Calculated properties

Y2Au3Zn in R-3m by HSE06 → DOS within ~0.2 eV of EF 0.511 states/eV per atom
Al4P3N in P-43m by WC → me* 0.21 mₑ
WMo2 in Cmmm by r2SCAN → room-temperature resistivity 6 micro-ohm cm
Cs4ZnAsP in R3m by mBJ → direction-averaged hole mass mh (harmonic mean) 1.651 mₑ
CaPdNiP2 in F222 by HISS → DOS within ~0.4 eV of EF 0.293 states/eV per atom
BaPd2Ge in R-3m by PBEsol → DOS within ~0.2 eV of EF 0.599 states/eV per atom, shear modulus (VRH average) 22.32 GPa, VRH-averaged elastic modulus E 60.28 GPa, elastic constant C11 125.5 GPa, elastic constant C12 63.82 GPa, elastic constant C13 36.95 GPa
YInOSe2 in P4/nmm by r2SCAN → V/N 21 Å³ per atom
Ti2Fe3S4 in Cm by LDA (remark: doubtful: it includes the strain energy of another functional's geometry) → ΔH_mix relative to Ti5S4 (I4/m) and Fe5S4 (I4/m) -28.47 meV per atom